Calculated properties

RPBE ΔSCF on r2SCAN+rVV10 geometries run on uncovered (110) face of molybdenum, Cl atom (in Cl3Ta; bonded to Ta, and to 2 Mo of the surface) of reacted TaCl5 (split into Cl3Ta (on Mo) and 2 × Cl (on Mo)), adsorption density 0.89 nm⁻² (remark: not checked against measurements; other products may be lower) finished: ΔE_B(Cl 2p3/2) + Φ(adsorbate-free surface), relative to the average over 5 Cl bonded to Ta in gaseous TaCl5 = -1.90 eV
ωB97X-D3(BJ) run on gas-phase Al(CH3CH(CH3)O)(CH3)2 + CH3SH → Al(CH3CH(CH3)O)(CH3S)(CH3) + CH4 finished: ΔS of reaction at 1 bar and 298 K = -45.5 J/(mol K), ΣZPE(products) − ΣZPE(reactants) = 7.6 kJ/mol
r2SCAN run on wurtzite AlN (P63mc), interstitial N next to interstitial N, charge +2, Cs symmetry, local vibrational mode: the highest of 4, shared by the defect's N and N finished: change in harmonic vibrational wavenumber upon ¹⁵N labeling of both ¹⁴N atoms in the defect = -45.9 cm^-1, ¹⁴N → ¹⁵N isotope shift of the harmonic frequency for an N atom 1.34 Å from the defect N atom = -1.7 cm^-1
DD-r2SCAN run on monoclinic Ga2O3, cobalt substituting for gallium, Ga site with 6 O ligands, mean bond length 2.00 Å, net spin moment 1 μB when the charge is +1 and 0 μB when it is 0 (remark: the spin is unsure; a lower electronic state was found; the host also self-traps holes; such barriers missed their lab check, and real ones can be far lower) finished: classical hole capture barrier at charge 0 from the configuration coordinate diagram = 0.20 eV, Marcus barrier for valence-band hole capture by the 0 charge state = 0.17 eV
r2SCAN run on polar orthorhombic (Pca21) Hf0.25Zr0.75O2 with Ga on 12.5% of the cation sites and compensating vacancies on 3.12% of the O sites, stress-free, one quasi-random Zr21Hf7Ga4O62 cell, single domain, axis 1 the long one and 3 along the polarization as counted from fluorite (remark: not checked against measurements; the polar phase is strongly distorted) finished: stiffness matrix element C44 = 65 GPa, stiffness matrix element C55 = 48 GPa, stiffness matrix element C66 = 74 GPa
HSE06 run on θ-Al2O3, complex formed by gallium substituting for aluminum and fluorine substituting for oxygen, charge 0, spin 1/2, on the Al site with 4 O at a mean 1.77 Å and the O site with 3 Al at a mean 1.83 Å, about Cs symmetry, nucleus: O with 1 Ga at 1.89 Å and 3 Al at 1.89 to 1.92 Å, 1.89 Å from the atom with the most spin (remark: this charge is never the stable one) finished: ¹⁷O HFC principal value A_ii (lowest in magnitude) = -116 MHz, ¹⁷O principal hyperfine coupling constant (middle by magnitude) = -116 MHz, ¹⁷O principal hyperfine coupling constant (largest in magnitude) = -159 MHz, core spin-polarisation contribution to A_iso(¹⁷O) = 9.65 MHz
ωB97X-V run on the gas-phase oxidative addition Ru(PhEt) + SiHCl3 → RuH(SiCl3)(PhEt), PhEt: ethylbenzene finished: Hirshfeld atomic charge on ruthenium in reactant 1 = 0.20 e
HSE06 on r2SCAN geometries run on a-In-Zn-O (cation ratio In:Zn = 1:2), In atom (bonded to 5 O; 2.56 Å from the defect) at an O vacancy holding one H (charge -1; as H on metal; the missing O was bonded to 1 In and 3 Zn; nearest metals Zn at 1.9 Å, Zn at 2.1 Å, In at 2.3 Å, Zn at 2.4 Å and Zn at 2.8 Å) (remark: such values missed their lab check, which had only other elements; a learned potential made the glass; it may ionize in a larger cell; metals trap two of the electrons, and in HSE06 such forms are almost never as stable as charge +1) finished: ¹¹⁵In quadrupolar coupling constant C_Q = 81 MHz
r2SCAN on HSE06 geometries run on diamond cubic Si (Fd-3m), Ag on Si's site next to interstitial H, charge 0, spin 1, about C3v symmetry, nucleus: Si with 4 Si at 2.33 to 2.36 Å, 2.33 Å from the atom with the most spin, mean of 6 alike (remark: not fully relaxed) finished: Voronoi spin population of the atom = 0.029 electrons
rev-vdW-DF2 run on hydroxyl-covered monoclinic ZrO2(-111) with 4.5 bridged OH groups per nm², band of the O-H stretch of hydrogen-bonded OH bonded to two Zr (one mode per cell) at the reacting site after the step O-H* + HfCl4 → O-HfCl3* + HCl, 1.3 nm² supercell (remark: such values missed their lab check in r2SCAN+rVV10; the product may have lower forms) finished: harmonic frequency = 3525 cm^-1
rev-vdW-DF2 run on reaction Ni(EtCp)2* → Ni(EtCp)* + (EtCp)* on Al/Ni-terminated NiAl(110) precovered with 2.4 (EtCp) per nm², 1.64 nm² surface supercell (remark: the layer rearranges into a higher form than its reference, and a lower one may exist; the search may have missed a lower arrangement of the layer; DFT didn't follow the whole path; the saddle is mainly another motion than the bond's breaking) finished: d(Ni–C) at the transition state for the bond being cleaved = 2.19 Å, abs(ν_imag) at the TS, rigid slab = 65 cm^-1, transition-state net Bader charge of the adsorbate = -0.97 e, ZPE correction to the forward barrier = -0.11 eV
LAK on r2SCAN geometries run on a-In-Zn-O (cation ratio In:Zn = 1:5), Zn atom (neighbours O at 1.94, 1.97 and 1.97 Å; H at 1.69 Å; nearest metal Zn at 2.90 Å; 1.69 Å from the defect) at two interstitial H from a split H2 (charge 0; as one H on metal and a hydroxyl; the metals nearest to either H are Zn at 1.7 Å, Zn at 1.7 Å, Zn at 2.3 Å, Zn at 2.4 Å and Zn at 2.6 Å) (remark: such values missed their lab check; a learned potential made the glass) finished: ⁶⁷Zn quadrupole coupling C_Q (eQV_zz/h) = -11.5 MHz, quadrupole asymmetry parameter η = 0.70
DLPNO-CCSD(T)/CBS//B3LYP-D4 plus ωB97M-V/SMD solvation with no outer waters run on the aqueous equilibrium [Hg(CH3N5)(OH)(H2O)2]⁺ + CH2N5⁻ ⇌ [Hg(CH2N5)2(H2O)2] + H2O, ligand, in any protonation state: 5-aminotetrazolate (remark: the same calculation in ωB97M-V/SMD missed its lab check; the method's mean absolute error on like measurements is 9.5 log units) finished: log₁₀ K_bind (25 °C) = 10.3
r2SCAN+rVV10//rev-vdW-DF2 run on dissociation of adsorbed Ta(N(CH3)2)4(NH3) into adsorbed Ta(N(CH3)2)3(NH3) and adsorbed N(CH3)2 on N-terminated ε-TaN(10-11) (remark: the same calculation in rev-vdW-DF2 missed its lab check) finished: activation energy (E_a) relative to the adsorbed reactant state = 0.41 eV
G0W0@ωB97X-D3(BJ)//ωB97X-D3(BJ) run on gaseous ZnMe(NEt2), name: (diethylamido)(methyl)zinc finished: binding energy of occupied level 1 counted down from the HOMO, degenerate levels counted once = 7.7 eV
r2SCAN+rVV10 run on low-cristobalite SiO2(101) carrying 4.9 single (Q³) SiOH groups per 100 Å², reaction Zn-O-H* + Zr(NMe2)4 → Zn-O-Zr(NMe2)3* + HNMe2 (next cycle's ligand exchange; following O-H* + ZnMe2 → O-ZnMe* + CH4 and then O-ZnMe* + H2O → O-Zn(OH)* + CH4; the grafted Zn is bonded to one O and one OH of the surface), 1.63 nm² surface cell (remark: charges from the smooth valence density) finished: net Bader charge of the reacting O at the TS = -1.32 e, net Bader charge of the reacting H at the TS = 0.58 e, net Bader charge of the reacting Zr at the TS = 2.40 e, net Bader charge of the reacting N at the TS = -1.29 e
PBEsol on HSE06 geometries run on HfO2/SiO2 on Si0.75Ge0.25(001) strained to Si, Si dangling bond (backed by one Ge, one O and one Si) with Sb in place of the Si (charge 0; 0.3 Å into the Si0.75Ge0.25 from the Si0.75Ge0.25/SiO2 interface at the channel's upper face; nearest its centre are Sb at 0.0 Å, O at 2.0 Å and Si at 2.6 Å) in a stack (remark: atoms' shifts narrowly missed their lab check; one small model of the interface; the alloy is an ordered stand-in) finished: defect-induced O 1s core-level binding-energy shift without final-state effects, for an individual atom 4.0 Å from the defect centre = 0.03 eV, initial-state contribution to the defect-induced Si 2p binding-energy shift ΔE_B of an individual atom 4.0 Å from the defect center (algebraically lower of 2 distinct shifts at that distance) = -0.02 eV, initial-state Si 2p core-electron binding energy shift (ΔCEBE) induced by the defect on one atom lying 4.0 Å from its centre, the higher in value of 2 classes at that radius = 0.05 eV
r2SCAN run on bixbyite In2O3 (Ia-3), Ru on In's site, S6-symmetric In site, charge +2, 3 unpaired electrons finished: smallest eigenvalue of the on-site force-constant matrix of Ru = 24.4 eV/Å², on-site IFC of Ru (intermediate axis) = 33.9 eV/Å², on-site force constant of Ru along the stiffest direction = 33.9 eV/Å²
ωB97M-V/SMD//B3LYP-D4 run on second transition state in the aqueous oxidation of the Si-H bond of SiH(NH2)2-H (a cluster model of hydrogen-rich nitride or polysilazane) by peracetic acid, 3 further explicit waters, etchant at 1 mol/L, multistep oxidation; at this point: H-O forms, Si-H breaks and O-O breaks finished: bond order (Wiberg) of the Si–H linkage to the departing fragment = 0.57, IAO atomic charge at the Si centre = 1.35 e, IAO charge q(H) of the leaving atom = -0.15 e
RPBE//r2SCAN+rVV10 run on amorphous-phase ZrF4, reaction Zr(CH3)3* + F* + Al(CH3)3(g) → Zr(CH3)4* + AlF(CH3)2(g) at a top Zr atom (originally bonded to 6 F), surface unit cell of 1.39 nm² (remark: not checked against measurements; one site of one small amorphous model) finished: reaction energy of ligand uptake = 1.00 eV
r2SCAN run on α-Ga2O3 (R-3c) with Ti on 6.25% of the Ga sites (2.6×10²¹ cm⁻³), periodic array of neutral dopants, at the undoped r2SCAN lattice, site symmetry 1, no spin-orbit coupling (remark: not checked against measurements; another form is close in energy, and other methods may prefer it) finished: mean energy of the second-lowest majority-spin Ti d level in the conduction band relative to the VBM = 4.80 eV, bottom of the second-lowest Ti d level in the conduction band in the majority-spin channel, referenced to the valence band maximum = 4.70 eV, second-lowest majority-spin Ti d CB-level top, E − E_VBM = 5.08 eV, occupancy of the second-lowest spin-majority Ti d band inside the conduction band = 0.0 %, share on Ti of the second-lowest majority-spin Ti d level in the conduction band = 84 %
harmonic transition-state theory on rev-vdW-DF2 run on reaction C2H2* → 2 CH* on Al/Cu-terminated η2-CuAl(001) (axes b < c < a) (remark: this method missed its lab check on barriers) finished: log10 of the forward rate coefficient in s⁻¹ at 200 °C = -8.9, log10 of the forward rate coefficient in s⁻¹ at 300 °C = -5.1, log10 of the forward rate coefficient in s⁻¹ at 400 °C = -2.4, log₁₀(k_−1/s⁻¹), reverse step, per site with θ = 1 for each reacting adsorbate, T = 300 °C = -2.8, base-10 logarithm of the reactive sticking coefficient at 300 °C = -4.1
ωB97X-D3(BJ) run on the transition state of the gas-phase protolysis MoCl2I3 + HI → MoClI4 + HCl, doublet path finished: magnitude of ν_imag = 576 cm^-1, overall charge on the first reactant's atoms by Hirshfeld (stockholder) partitioning = -0.03 e, net spin population on the first reactant fragment = 0.99
detailed balance with unit sticking on r2SCAN+rVV10//rev-vdW-DF2 run on CH2CHCCH adsorbed on the (131) surface of C54-phase TiSi2 with mixed Si/Ti termination (lattice parameters a < b < c) (remark: the same calculation in rev-vdW-DF2 missed its lab check on binding energies) finished: log10 of the desorption rate constant in s⁻¹ at 200 °C = -20.4, log10 of the desorption rate constant in s⁻¹ at 300 °C = -13.5, log10 of the desorption rate constant in s⁻¹ at 400 °C = -8.7
G0W0@ωB97X-D3(BJ)//ωB97X-D3(BJ) run on gaseous Ni(O2CH)2, name: bis(formato)nickel (remark: not checked against measurements; a ground state's spin is unsure) finished: binding energy of occupied level 1 counted down from the HOMO, degenerate levels counted once = 11.1 eV, binding energy of occupied level 2 counted down from the HOMO, degenerate levels counted once = 11.5 eV, binding energy of occupied level 3 counted down from the HOMO, degenerate levels counted once = 11.5 eV, binding energy of occupied level 4 counted down from the HOMO, degenerate levels counted once = 11.8 eV, binding energy of occupied level 5 counted down from the HOMO, degenerate levels counted once = 11.8 eV, binding energy of occupied level 6 counted down from the HOMO, degenerate levels counted once = 12.1 eV
HSE06 ΔSCF on r2SCAN+rVV10 geometries run on hydroxylated wurtzite ZnO(0001), with 5.6 bridging OH per nm², O atom (bonded to C, and to 2 Zn of the surface) of intact adsorbed hexafluoroacetylacetone (enol), coverage 0.92 per nm² (remark: not checked against measurements; the slab has an unscreened polarization field; a bond of the surface opens) finished: O 1s XPS binding-energy shift relative to O bonded to C in gaseous 1,1,1,5,5,5-hexafluoro-2,4-pentanedione = -4.52 eV
HSE06 on r2SCAN geometries run on GaAlAs2 (P-4m2) containing 1.4×10²¹ Si atoms/cm³ in place of 12.5% of the Ga atoms, ordered alloy, neutral dopants in a periodic supercell, undoped r2SCAN lattice parameters, without SOC (remark: not checked against measurements) finished: number of conduction electrons per impurity atom = 1, calculated energy gap of the pure host crystal = 1.824 eV
r2SCAN run on Mo3Si (Pm-3n), free-standing 0.78 nm diameter [100] nanowire, 16 atoms per repeat, as Mo12Si4 finished: broken-bond fraction of the ideal bulk-truncated structure (bulk bonds ≤ 3.28 Å) = 35 %, ratio of undercoordinated to total atoms N_uc/N_tot for the ideal bulk truncation = 88 %
r2SCAN+rVV10 run on amorphous InGaZnO4 with 6.9 OH per nm², band of the Al-O stretch of OH bonded to Al and Zn (mixed with the Al-O stretch of OH bonded to Al and In; one mode per cell) at the reacting site after the step O-AlCl2* + H2O → O-AlCl(OH)* + HCl (earlier: AlCl3 monomer binds at O-H and loses Cl as HCl), 1.2 nm² cell (remark: not checked against measurements; one small patch, and a learned potential made the glass; noisy force constants; the product may have lower forms) finished: I_IR per cell (E ⊥ surface) = 32 km/mol
r2SCAN run on amorphous In-Ga oxide (In:Ga = 1:2), Ga atom (bonded to 5 O; to 4 O without the defect; 3.01 Å from the defect) at an O vacancy holding two H (charge 0; as two H on metals; the missing O was bonded to 3 Ga; nearest metals Ga at 1.9 Å, Ga at 2.3 Å, Ga at 2.7 Å, Ga at 3.0 Å and Ga at 3.3 Å) (remark: such values missed their lab check; a learned potential made the glass; includes a lasting rearrangement of the glass) finished: ⁷¹Ga quadrupole coupling constant (C_Q) = 31.1 MHz, quadrupole asymmetry parameter η = 0.38
HSE06+rVV10 on r2SCAN+rVV10 geometries run on isolated Mg atom on a suspended pristine GaSe monolayer (remark: the same calculation in r2SCAN+rVV10 missed its lab check; a lower state that displaces an atom of the sheet isn't counted) finished: E_bind at the most favourable binding site, free-atom reference, positive when bound = 0.20 eV
PBE0-D3(BJ) on r2SCAN+rVV10 geometries run on amorphous HfAl2O5, reaction Hf-O + H2 → Hf-H + H-O of one molecule with one Hf-O bond, at one 2.11 Å bond picked as typical, with the attacked Hf bonded to 8 O, and the leaving O to 2 Al and 1 Hf at angles of 106° and 113° to the bond (remark: not checked against measurements; a learned potential made the glass; other bonds change too; the search is unsure in glasses with a metal) finished: insertion energy of the intact molecule from the gas phase to a site beside the bond in the empty glass = 1.22 eV